- Ca2Pt3O8 (space group R-3m): r²SCAN bulk modulus B0 133 GPa
- ZnAlSbTe (space group R3m): r²SCAN+rVV10 bulk modulus B0 54 GPa
- CaAl2SiO6 (space group C2): r²SCAN bulk modulus B0 150 GPa
- SnPt2Tm (space group Fm-3m): GGA-PBE bulk modulus B0 126 GPa
- Ga5Mn5Li2 (space group P4/mmm): r²SCAN bulk modulus B0 61 GPa
- CoHfGe (space group Pnma), spin-paired calculation: r²SCAN bulk modulus B0 178 GPa
- Rh2CuLiTe4 (space group P-3m1): r²SCAN bulk modulus B0 64 GPa
- Sn2Ni6Ge (space group P-62m), spin-paired calculation: r²SCAN bulk modulus B0 150 GPa
- Ru3Pa3Th4 (space group Cmcm): r²SCAN bulk modulus B0 80 GPa
- LiSiBO4 (space group I-4): r²SCAN bulk modulus B0 96 GPa
- Pb2CsF6 (space group Fm-3m): r²SCAN bulk modulus B0 54 GPa
- WTa4Ge3 (space group I4/mcm): r²SCAN bulk modulus B0 224 GPa
- orthorhombic perovskite ScLaO3: r²SCAN bulk modulus B0 167 GPa
- K2ZnGe3 (space group P6/mmm): r²SCAN bulk modulus B0 34 GPa
- ReWB4 (space group P-6m2): GGA-PBE bulk modulus B0 324 GPa
- Re3Ta3Si2B (space group P-62m): r²SCAN bulk modulus B0 294 GPa
- Be5Ni (space group F-43m), spin-paired calculation: r²SCAN bulk modulus B0 149 GPa
- Ti5Nb2B12 (space group Immm): r²SCAN bulk modulus B0 264 GPa
- BeCo2Ge2 (space group Pnma): r²SCAN bulk modulus B0 178 GPa
- Os6Re (space group P6_3/m): r²SCAN bulk modulus B0 426 GPa
- SnMgYb (space group P6_3mc): r²SCAN bulk modulus B0 44 GPa
- Al4Mn3YO12 (space group Im-3): r²SCAN+U bulk modulus B0 229 GPa
- CoFeO4H2 (space group Pm): r²SCAN+rVV10 bulk modulus B0 167 GPa
- Li2Ag7Al3 (space group I4/mmm): r²SCAN bulk modulus B0 90 GPa